{"compound": "bare TaN(100) (cubic, distorted)", "system": "tricarbonyl(2,3-dimethylbutadiene)ruthenium adsorbed, 1.54 nm² slab cell, gas phase at 10 Pa", "method": "transition-state theory on r²SCAN+rVV10", "remark": "not checked against measurements; a structure isn't fully relaxed; includes a rearrangement of the surface; its electronic state is in doubt; the adsorbed molecule has a nearly broken bond; the ideal slab's distortion is peculiar to this cell", "lg θeq for molecular adsorption at 250 °C, with no reactions considered": 0.0}